First-principles data

1. CaRh2CuB [P4/mmm]: DFT-r2SCAN nearest neighbours (Cu–B) 2.02 Å, nearest neighbours (Rh–B) 2.09 Å, nearest neighbours (Ca–Rh) 2.91 Å
2. Sc2PdSi3 [P6/mmm]: DFT-r2SCAN nearest neighbours (Si–Si) 2.29 Å, nearest neighbours (Pd–Si) 2.32 Å, nearest neighbours (Sc–Si) 2.96 Å, nearest neighbours (Sc–Pd) 2.97 Å